DFT results

r²SCAN predicts that an additional Rh atom in BPSG containing three B and two P atoms for every 14 Si atoms (net charge 0, mean of the cells) (remark: the glass is a bond-switching model) has a Bader charge of rhodium (Rh) at the saddle point of the diffusion hop of 0.10 e, a net spin moment at the migration saddle point of 1 Bohr magnetons, a first-neighbor distance of Rh at the saddle point for migration of 2.13 Å and a glass strain energy at the top of the migration barrier of 1.72 eV. B3LYP-D4/C-PCM with no outer waters gives the [Zr(C2H4NO2)(C2H5NO2)(OH)(H2O)3]2+ cation in aqueous media (pentagonal bipyramidal, singlet, ligand bound by 1 amine N and 2 carboxyl O, protonated at amine N; ligand, in any protonation state: glycinate) a distance from the most positive H to its bonded O atom of 0.972 Å, a ZPVE of 634.7 kJ/mol and a CN(Zr) of 7. RPBE ΔSCF on r2SCAN+rVV10 geometries gives an N atom (in C2H6N; bonded to 2 C, and to Ti of the surface) of the adsorbed product of the step Hf(NMe2)3* → Hf(NMe2)2* + NMe2* (earlier: Hf(NMe2)4 dissociates at its bond to NMe2) on bare TiN(100) surface (θ = 0.86 nm⁻²) (remark: its lab check passed, but had no case like this; the program warned about the relaxation's electronic state; the product may have lower forms) a binding energy of the N 1s photoemission line (zero at the Fermi level, calibrated using one measured line) of 397.79 eV and a N 1s chemical shift referenced to the substrate's own N 1s line of 0.57 eV. HSE06 on r2SCAN+rVV10 geometries predicts that an unsupported 8-cation-layer (101) slab cleaved from ferroelectric o-Hf0.5Zr0.5O2 (Pca21) (c-axis polarization, plane-by-plane Hf/Zr alternation, 1 extra Cl⁻ on the + surface and as many extra H⁺ on the − surface per 37 Å² cell) (remark: not checked against measurements; the bare film is only metastable) has an E_ads per charge pair put on the faces of the bare film by taking up HCl (negative if favourable) of -3.277 eV. r²SCAN predicts that P-for-Al substitution at the CSL interface of Al3Sc(111) and WC-type TaN(0001) (N-terminated) (one impurity atom per 0.87 nm², near-coincidence match of 1:4 surface cells, in-plane rotation 0°, misfit accommodated by straining TaN -1.6% and -1.6%) (remark: not checked against measurements; an idealized interface, with no sites tried inside the TaN; the conductor would break within itself first; the fracture surfaces are metastable) has an EFS^seg, bulk Al3Sc substitutional site to Al3Sc fracture surface (negative if bound) of -1.26 eV. HSE06+D3(BJ) gives an O(Hf)2 dangling-bond defect near the a-HfO2/ML-WS2 interface (1.2 Å into the amorphous HfO2 from interface 1, total charge 0, reaction: O-H + H′2 → O-H′ + HH′) (remark: one path at one site in one model; not checked against measurements) a forward activation energy of 1.29 eV, a barrier height for the reverse reaction of 1.29 eV and a reaction energy of 0.00 eV. HSE06-D3(BJ) on r2SCAN+rVV10 geometries gives a defect-free freestanding 1H-WS2 monolayer with one B atom on it (remark: barely checked against measurements; a lower state that displaces an atom of the sheet isn't counted) an E(host) + E(free atom) − E(host + atom) at the lowest-energy site of 2.16 eV. B2GP-PLYP-D3(BJ)//ωB97X-D3(BJ) gives the gas-phase dissociative ionization e⁻ + tmeda → (CH3)2NCH2CH2 + NMe2⁺ (rearranged) + 2 e⁻ (parent molecule: tetramethylethylenediamine) (remark: this method's mean absolute error is over its lab check's limit) an Eth (thermochemical, 0 K) of 8.92 eV. LAK on r2SCAN geometries gives Mg-substituted InAlP2 (P-4m2, 12.5% of the Al sublattice, dopant concentration 1.4×10²¹ cm⁻³) (chemically ordered alloy, periodic neutral impurities, r2SCAN lattice of the undoped host, spin-orbit coupling neglected) (remark: not checked against measurements) a valence band maximum minus Fermi energy for the pristine crystal with an equal number of holes in the rigid-band picture of 0.282 eV and a g(EF) of the undoped host in the rigid-band model at equal hole concentration of 9.7e+21 per eV per cm³. RPBE gives Cl on Se's site next to N on Se's site in 2H-WSe2 (P63/mmc) (2H polytype, at the measured lattice, charge 0, C3v symmetry, local vibrational mode: the highest of 3, 2-fold degenerate) a harmonic wavenumber of 598 cm^-1. transition-state theory on HSE06-D3(BJ)//r2SCAN+rVV10 predicts that the reaction C2H5* → H* + C2H4(g) (β-hydride elimination; the group's β H atom goes to a surface As atom that is three or more bonds from its site) at two bonded surface atoms (In-C2H5 and bare As) on otherwise clean InAs(110) (1.57 nm² cell) (remark: not checked against measurements) has a base-10 logarithm of the rate constant (s⁻¹) at 400 °C, with the start of the path as the reference state of 3.0, a base-10 logarithm of the rate constant (s⁻¹) at 550 °C, with the start of the path as the reference state of 4.8 and a base-10 logarithm of the rate constant (s⁻¹) at 700 °C, with the start of the path as the reference state of 6.0. RPBE on rescaled r2SCAN geometries predicts that the bound Ar–vacancy pair, with the vacancy on the Zr site, in zirconium disilicide (Cmcm, #63) (remark: not checked against measurements) has a log₁₀ cv for 50% Ar trapping at 100 °C (cv in vacancies per host atom) of -45.3, a log₁₀ cv for 50% Ar trapping at 400 °C (cv in vacancies per host atom) of -25.0 and a log₁₀ cv for 50% Ar trapping at 800 °C (cv in vacancies per host atom) of -15.6. r²SCAN gives brittle cleavage parallel to the (100) crystallographic plane of disilicon dinitride oxide (Cmc2_1, #36) (sinoite, lattice a > b > c, cut with one atomic plane's atoms distributed over both faces, O outermost on each) (remark: this cut was chosen for its relaxed work, and a flat one may break fewer bonds) a tensile stress across the cleavage plane when rigidly opened by 1.4 Å of 21.7 GPa, a tensile stress across the cleavage plane when rigidly opened by 1.9 Å of 9.64 GPa, a tensile stress across the cleavage plane when rigidly opened by 2.6 Å of 2.35 GPa and a tensile stress across the cleavage plane when rigidly opened by 3.6 Å of 0.45 GPa. r2SCAN-D4/SMD//B3LYP-D4 predicts that the aqueous GeH(SiH3)2-OH + HF2⁻ reaction (Ge–O cleavage, SiGe cluster model) (microsolvated by 3 extra waters, 1 mol/L etchant, associative route) (remark: this method missed its lab check; the change with temperature is unreliable) has a log10 of the pseudo-first-order Eyring rate constant per bond in s⁻¹ at 80 °C and 1 mol/L etchant of 4.8. HSE gives Br on O's site in bixbyite In2O3 (Ia-3) (net spin 0 μB at charge +3 and 1 μB at charge +2) (remark: the host itself traps this carrier about as well) a transition level ε(3+/2+) measured from the VBM of 0.34 eV and a transition level ε(3+/2+) measured down from the CBM of 2.26 eV. GGA-PBEsol predicts that monoclinic Hf0.75Zr0.25O2, space group P21/c, doped with lanthanum (6.25% of cation sites) and containing 1.56% compensating oxygen vacancies (stress-free, Hf23Zr7La2O63 SQS supercell, one configuration) (remark: not checked against measurements) has a relative energy (polar Pca2_1 phase = 0) of -30.0 meV per formula unit.